At the PBEsol+D3(BJ) level, trigonal MgCdHgTe3 in P3m1, #156 shows a C13 of 31.27 GPa, a C33 of 65.69 GPa, a C44 of 10.61 GPa, a Hill-averaged Poisson ratio of 0.370, a longitudinal sound velocity vl (polycrystalline) of 3.166 km s⁻¹ and a polycrystalline shear wave velocity of 1.438 km s⁻¹.
At the optB88-vdW level, tetragonal ordered Ga0.5Al0.5Sb in P-4m2, #115 shows a C13 of 32.51 GPa, a C33 of 73.80 GPa, a C44 of 36.45 GPa, a Hill-averaged Poisson ratio of 0.240, a calculated Vickers hardness (empirical relation) of 4.406 GPa and a longitudinal sound velocity vl (polycrystalline) of 4.278 km s⁻¹. When Ga0.5Al0.5Sb (alloy, F-43m) is measured, the Knoop hardness is 335 kgf/mm² (polycrystal).
At the PBE+D3(BJ) level, trigonal Be2AsI in P3m1, #156 shows a C13 of 4.68 GPa, a C33 of 42.17 GPa, a C44 of 9.46 GPa and a Hill-averaged Poisson ratio of 0.246.
According to PBE+D3, rhombohedral AuSbSSe in R3m, #160 has a C13 of 53.37 GPa, a C33 of 160.5 GPa, a C44 of 0.95 GPa and a Hill-averaged Poisson ratio of 0.440.
According to LDA, tetragonal TlAl2P3 in I-4m2, #119 has a C13 of 60.39 GPa, a C33 of 109.8 GPa, a C44 of 52.24 GPa, a Hill-averaged Poisson ratio of 0.281, a longitudinal sound velocity vl (polycrystalline) of 5.468 km s⁻¹ and a polycrystalline shear wave velocity of 3.018 km s⁻¹.
According to LDA, tetragonal ordered GaP0.4As0.4Sb0.2 in I-4m2, #119 has a C13 of 53.83 GPa, a C33 of 117.7 GPa, a C44 of 56.10 GPa, a Hill-averaged Poisson ratio of 0.249, a calculated Vickers hardness (empirical relation) of 6.857 GPa and a longitudinal sound velocity vl (polycrystalline) of 5.150 km s⁻¹.
According to PBE+D3(BJ), hexagonal MoSeTe in P-6m2, #187 has a C13 of 15.11 GPa, a C33 of 69.09 GPa, a C44 of 26.50 GPa and a Hill-averaged Poisson ratio of 0.192.
According to PBE, trigonal KTlI2 in P-3m1, #164 has a C13 of 8.98 GPa, a C33 of 20.47 GPa, a C44 of 7.98 GPa, a Hill-averaged Poisson ratio of 0.306, a longitudinal sound velocity vl (polycrystalline) of 2.062 km s⁻¹ and a polycrystalline shear wave velocity of 1.091 km s⁻¹.
According to PBE, HfWN2 in P-6m2 has a C13 of 173.0 GPa, a C33 of 433.8 GPa, a C44 of 138.2 GPa, a Hill-averaged Poisson ratio of 0.272, a longitudinal sound velocity vl (polycrystalline) of 5.780 km s⁻¹ and a polycrystalline shear wave velocity of 3.234 km s⁻¹.
According to PBEsol, rhombohedral nickel monoaluminide in R-3m, #166 has a C13 of 92.47 GPa, a C33 of 352.8 GPa, a C44 of 68.97 GPa, a Hill-averaged Poisson ratio of 0.313, a longitudinal sound velocity vl (polycrystalline) of 6.483 km s⁻¹ and a polycrystalline shear wave velocity of 3.385 km s⁻¹. As measured, NiAl (CsCl type (B2), Pm-3m) has a Poisson's ratio of 0.31.
According to LDA, PbCdI4 in P3m1 has a C13 of 10.39 GPa, a C33 of 23.15 GPa, a C44 of 6.41 GPa and a Hill-averaged Poisson ratio of 0.297.
At the LDA level, AlGaS3 in R32 shows a C13 of 60.67 GPa, a C33 of 176.4 GPa, a C44 of 38.11 GPa, a Hill-averaged Poisson ratio of 0.305, a longitudinal sound velocity vl (polycrystalline) of 6.674 km s⁻¹ and a polycrystalline shear wave velocity of 3.532 km s⁻¹.